Calculated properties

all-amorphous ZrO2-on-Al2O3 stack, O atom (bonded to 4 Zr at 2.18 to 2.44 Å; 2.1 Å into the amorphous ZrO2 from the interface) in a stack | HSE06 hybrid DFT (remark: one small model of the interface) | q_IAO(O) in the ground state: -0.86 e
single-layer MoS2 with an amorphous Al2O3 overlayer, O atom (bonded to 1 H at 0.97 Å and 2 Al at 1.76 to 1.96 Å; 2.1 Å into the amorphous Al2O3 from the interface) in a stack | HSE06 on HSE06+D3(BJ) geometries (remark: one small model of the interface) | q_IAO(O) in the ground state: -0.81 e
a-SiO2/(-201) β-Ga2O3 heterostructure, O atom (bonded to 2 Si at 1.60 to 1.61 Å with an angle of 139°; 5.6 Å into the amorphous SiO2 from the interface) in a stack | HSE06 hybrid DFT (remark: one small model of the interface) | q_IAO(O) in the ground state: -0.93 e
all-amorphous Al2O3-on-In3GaZn2O8 stack, O atom (bonded to 2 Al at 1.75 to 1.91 Å and 1 In at 2.21 Å; 2.5 Å from the defect's centre; 0.9 Å into the amorphous Al2O3 from the interface) at an O vacancy (charge 0; 0.1 Å into the amorphous In3GaZn2O8 from the interface) in a stack | HSE06 hybrid DFT (remark: one small model of the interface; not converged with the cell's size) | q_IAO(O) in the ground state: -0.87 e